## Mg2Cu2In in C2/m, monoclinic
DFT (r2SCAN) results
λ at the reflectance dip: 600 nm
reflectance at the dip minimum: 58 %

## CaCuZnSn2 in I-4m2, tetragonal
DFT (r2SCAN) results
λ at the reflectance dip: 690 nm
reflectance at the dip minimum: 44 %

## BiZrS2 in C2/c, monoclinic
DFT (r2SCAN) results
λ at the reflectance dip: 510 nm
reflectance at the dip minimum: 29 %

## Ce2Zn5Sn in Cmcm
DFT (r2SCAN) results
λ at the reflectance dip: 460 nm
reflectance at the dip minimum: 47 %

## Y5Si2Bi2 in Cmce, orthorhombic
r²SCAN+rVV10 results
λ at the reflectance dip: 420 nm
reflectance at the dip minimum: 37 %

## YNiAl6 in P4/mmm, tetragonal
DFT (r2SCAN) results
λ at the reflectance dip: 490 nm
reflectance at the dip minimum: 56 %

## Ti4NbNi in P4/mmm
DFT (r2SCAN) results
λ at the reflectance dip: 420 nm
reflectance at the dip minimum: 48 %

## CaPdSi3 in I4mm, tetragonal
DFT (r2SCAN) results
λ at the reflectance dip: 550 nm
reflectance at the dip minimum: 46 %

## Mg5Ga4Sn in P4/mmm, tetragonal
DFT (r2SCAN) results
λ at the reflectance dip: 510 nm
reflectance at the dip minimum: 65 %

## HfZr3CN3 in Pm-3m, cubic
DFT (r2SCAN) results
λ at the reflectance dip: 440 nm
reflectance at the dip minimum: 12 %

## Au2RhIn in P4/mmm, tetragonal
DFT (r2SCAN) results
λ at the reflectance dip: 430 nm
reflectance at the dip minimum: 44 %

## CaLaPt in P4/mmm, tetragonal
DFT (r2SCAN) results
λ at the reflectance dip: 410 nm
reflectance at the dip minimum: 27 %

## ScRhAu4 in C2/m, monoclinic
DFT (r2SCAN) results
λ at the reflectance dip: 470 nm
reflectance at the dip minimum: 48 %

## Hf3FeRu4 in P4/mmm, tetragonal
DFT (r2SCAN) results
λ at the reflectance dip: 440 nm
reflectance at the dip minimum: 50 %

## BaNi2Al2 in P4/nmm, tetragonal
DFT (r2SCAN) results
λ at the reflectance dip: 420 nm
reflectance at the dip minimum: 42 %

## MgWFe4 in F-43m, cubic
DFT (r2SCAN) results
λ at the reflectance dip: 650 nm
reflectance at the dip minimum: 54 %